Computed values

Within r2SCAN+SOC, a substitutional Al impurity at the Sn site in Ba2SnZn (P2_1/m, monoclinic) (1 in 8) (remark: doubtful: it includes the strain energy of another functional's geometry) is found to have an energy of substitution of 1.6 eV.